DFT results

Y2ScAlO6 [Cmc2_1, no. 36] | r²SCAN+rVV10 | atomic volume: 12 Å³ per atom
Ti2Co3Ni3 [Pmmm] | DFT (r2SCAN) | shear modulus: 110 GPa | Young's modulus: 278 GPa